DFT results

The etch step (*NH)2(*O)Si(OH) + H2O(g) + H2O(g) → (*NH)2Si(OH)2 + *OH + H2O(g) (H2O breaking the Si-O back bond, with a second H2O as the proton's relay) on amorphous Si2N2O with 1.7 NH2, 3.4 OH and 3.4 NH per nm² (at the Si that starts bonded to O at 1.62, O at 1.66, N at 1.70 and N at 1.73 Å, whose 1.66 Å bond breaks, 1.18 nm² cell) was studied in HSE06-D3(BJ)//r2SCAN+rVV10 (remark: not checked against measurements; its edge-sharing tetrahedra may be unusually reactive; one patch of a glass that a learned potential made; one site of one small amorphous model; the surface is metastable, as it has a lower form), where its reaction energy (from the separated reactants to the separated products) equals -0.37 eV, its reaction energy (from the separated reactants to the adsorbed products, before desorption) equals -0.91 eV and its desorption energy of the gaseous product equals 0.54 eV.
Within HSE06 hybrid DFT, the N–vacancy complex (NO–VLa) in rhombohedral LaAlO₃ (global-minimum configuration found for each charge state) (remark: rough, as the host's stress is far from linear; the supercell may bias an open shell's anisotropy; it may have changed its form; not checked against measurements) is found to have a change in formation energy at +1% strain under uniaxial stress along [100] in the most favourable orientation (charge +1, Fermi level at the valence band top) of -26 meV.
A Zn atom (bonded to 3 O; to 4 O without the defect; 3.50 Å from the defect) at an O vacancy with one H 2.1 Å away (charge -1; as H on metal; the missing O was bonded to 2 In and 1 Ga; the metals nearest to the vacant site are Ga at 1.5 Å, In at 1.7 Å, In at 2.3 Å, Ga at 3.8 Å and In at 3.9 Å) in amorphous In-Ga-Zn oxide (In:Ga:Zn = 2:1:1) was studied in HSE06 on r2SCAN geometries (remark: such values missed their lab check; a learned potential made the glass; metals trap two of the electrons, and in HSE06 such forms are almost never as stable as charge +1), where its quadrupole coupling C_Q of ⁶⁷Zn equals 49.0 MHz.
Si on Ga's site next to interstitial F in wurtzite GaN (space group P63mc) (charge 0, Cs symmetry, local vibrational mode: the 3rd highest of 10 found about its light atoms) was studied in r2SCAN meta-GGA (remark: further local modes may be missing; may lie within the host's longitudinal optical band), where its isotope shift of the harmonic wavenumber (³⁰Si in place of ²⁸Si at the defect's Si) equals -0.9 cm-1.
Within r2SCAN on r2SCAN+rVV10 geometries, a B atom (in B2H5; bonded to 4 H and B) of the adsorbed product of the step B2H6 → H* + B2H5* (B2H6 dissociates at its B-H bond) on bare Cu(111) surface (at a coverage of 1.14/nm²) (remark: the product may have lower forms) is found to have a Bader charge of B (ground state) of 1.78 e, a Bader charge of B (with the core hole, counting its charge) of -0.27 e and an adsorbate's gain of Bader electrons with the core hole (which overstates the charge transfer) of 0.82.
Within r2SCAN ΔSCF on r2SCAN+rVV10 geometries, an O atom (bonded to Mo, and to La of the surface; one of 2 alike) of intact adsorbed MoO2Cl2 on clean (0001) surface of hexagonal La₂O₃ (at a coverage of 0.83/nm²) (remark: its lab check passed, but had no case like this; the substrate's O line converged slowly; a little less sure, as it converged slowly) is found to have a core-level O 1s binding-energy shift (relative to the substrate's own line) of 2.29 eV and a final-state (screening) part of the O 1s shift (relative to the substrate's own line) of 0.10 eV.
The vacancy–H complex (V_Si–Hᵢ) in β-Si₃N₄ (N↑ − N↓ equivalent to 0 μB at q = +1 and 1 μB at q = 0, higher-lying local minimum at q = 0) was studied in DD-r2SCAN (remark: the same atoms are lower as another defect; such values missed their lab check), where its emission width at 0 K (electron capture at charge +1) equals 0.64 eV.
The ligand transfer F* + NbCl5 → Cl* + NbFCl4, which hands Cl to a top Zn atom (originally bonded to 5 F) on ZnF2(110) (1.65 nm² cell) was studied in r2SCAN+rVV10, where its zero-point correction to the adsorption energy before reaction equals 0.03 eV.
atomic N adsorbed on Mo(110) precovered with 1.7 PhEt per nm² (1.75 nm² cell, PhEt: ethylbenzene) was studied in rev-vdW-DF2 (remark: this method missed its lab check on clean surfaces; the search may have missed a lower arrangement of the layer), where its formation energy (against NH3(g) and H2(g)) equals -1.04 eV.
Within r2SCAN meta-GGA, Ni on Ti's site in anatase TiO2 (space group I41/amd) (net spin 1 μB at charge +1 and 0 μB at charge 0) (remark: the same atoms are lower as another defect) is found to have a mass-weighted displacement ΔQ between the charge states (+1/0) of 2.24 amu^½ Å and a largest displacement of an atom between the charge states (+1/0) of 0.24 Å.
A Ga atom (bonded to 4 O; 3.35 Å from the defect) at an O vacancy holding one H (charge -1; as H on metal; the missing O was bonded to 1 In and 2 Ga; nearest metals Ga at 1.4 Å, Ga at 1.6 Å, In at 2.4 Å, Ga at 2.8 Å and Ga at 3.4 Å) in amorphous In-Ga oxide (In:Ga = 1:5) was studied in LAK on r2SCAN geometries (remark: such values missed their lab check; a learned potential made the glass; metals trap two of the electrons, and in HSE06 such forms are almost never as stable as charge +1), where its quadrupole coupling C_Q of ⁷¹Ga equals -14.1 MHz.
Within PBEsol on r2SCAN geometries, an added Be atom in a-W₄N (optimized from starting points in the largest free-volume pockets, avg. over sites) (remark: not checked against measurements; a learned potential made the glass; the glass settled further at some sites) is found to have a solution energy (against bulk Be) of -0.40 eV.
acid hydrolysis of the Si–O bond in the SiO₂ cluster model Si(OSiH₃)(OH)₂-OSiH₃ by aqueous H₃O⁺ (associative pathway, 4 additional explicit waters, etchant concentration 1 mol/L) was studied in ωB97M-V/C-PCM//B3LYP-D4 (remark: this method missed its lab check; probably too high, as the hydronium must stay beside the bond), where its Gibbs energy barrier at 25 °C (largest rise from the reactants or any minimum reached first) equals 80.5 kJ/mol and its log10 of the Eyring rate per bond in s⁻¹ (25 °C, 1 mol/L of etchant) equals -1.3.
The band of the O-H stretch of OH bonded to Hf and Si (one mode per cell) at the reacting site before the step Hf-O-H* + AlMe3 → Hf-O-AlMe2* + CH4 (earlier: HfCl4 binds at O-H and loses Cl as HCl, then H2O replaces the grafted group's Cl with OH, releasing HCl (three times)) on α-cristobalite SiO2(101) with 4.9 single silanols per nm² (1.6 nm² cell) was studied in rev-vdW-DF2 (remark: such values missed their lab check in r2SCAN+rVV10), where its harmonic wavenumber equals 3574 cm-1.
A Ca-on-C substitution (CaC) in 4H-SiC (4H polytype, hexagonal C site, charge state +2, Ca relaxed off-center, free-carrier scattering neglected, defect concentration 1×10²⁰ cm⁻³) was studied in r2SCAN + T-matrix and Boltzmann transport (remark: this method missed its lab check on dopants that give free carriers; rough, as its electronic state depends on the k-points), where its mean phonon-defect scattering rate from the mass change alone (2 THz) equals 0.075 ns⁻¹, its mean phonon-defect scattering rate from the mass change alone (3 THz) equals 0.42 ns⁻¹, its mean phonon-defect scattering rate from the mass change alone (4 THz) equals 1.5 ns⁻¹, its mean phonon-defect scattering rate from the mass change alone (6 THz) equals 13 ns⁻¹, its mean phonon-defect scattering rate from the mass change alone (8 THz) equals 70 ns⁻¹ and its mean phonon-defect scattering rate from the mass change alone (12 THz) equals 29 ns⁻¹.
Ga at an Si lattice site, negative Frank partial (vacancy type), in Si (space group Fd3̄m) (Burgers vector 1/3⟨111⟩, line along ⟨110⟩, fault plane (111), core structure: 5/7 ring, with every atom fourfold, one defect per 15.4 Å of line) was studied in r2SCAN meta-GGA (remark: this method missed its lab check), where its binding energy to the dislocation (positive if they attract, Fermi level 0.15 eV above the valence band) equals 0.80 eV and its binding energy to the dislocation (positive if they attract, Fermi level 0.54 eV above the valence band) equals 0.48 eV.